| compound | system | theory | remark | smallest bonded Rh–Rh distance [Å] | longest Rh–Rh bond [Å] | substrate–adsorbate bond distance d(Rh–C) [Å] |
|---|---|---|---|---|---|---|
| bare Rh(111) | surface Rh atom (bonded to 9 Rh, and to C of the adsorbate; 0.1 Å above the adsorbate-free surface's top heavy atom; one of 6 alike) beside reacted W(CO)6 (split into C4O4W (on Rh) and 2 × CO (on Rh)), coverage 1.01 per nm² | r2SCAN+rVV10 | other products may be lower | 2.63 | 2.73 | 2.08 |